| Crystal | System | Theory | Remark | Transition-state destabilization relative to the clean surface, both energies referenced to the gas (positive = less stable) [eV] |
|---|---|---|---|---|
| elementary step H₂O₂* + Cl* ⟶ OOH* + HCl* on Cl-precovered Rh(111) at 6.0 Cl per nm² | supercell area of 1.01 nm² | r2SCAN+rVV10//rev-vdW-DF2 | the same calculation in rev-vdW-DF2 missed its lab check on clean surfaces' barriers; only an estimate, as no saddle converged; the slab's lower magnetic state isn't used; the clean surface's value is doubtful; the top lies below the separated reactants or products | 0.33 |